Simulation summary

When a surface W atom (bonded to 10 W, and to N, C and Mo of the adsorbate; 0.1 Å above the adsorbate-free surface's top heavy atom) beside reacted Mo(NMe2)4 (split into C8H22MoN4 (on W) and 2 × H (on W)) on bare (110)-oriented tungsten surface (at a coverage of 0.88/nm²) is calculated with r²SCAN ΔSCF on r²SCAN+rVV10 geometries (remark: its lab check passed, but had no case like this; other products may be lower), the W 4f7/2 BE (vs. E_F, one-point calibration to experiment) is 31.45 eV, the tungsten 4f7/2 core-electron binding energy shift (ΔCEBE) from the same level in the substrate is 0.06 eV, the ΔBE_initial(W 4f7/2) vs. substrate peak is 0.11 eV and the screening component of the substrate-referenced tungsten 4f7/2 binding-energy shift is -0.05 eV.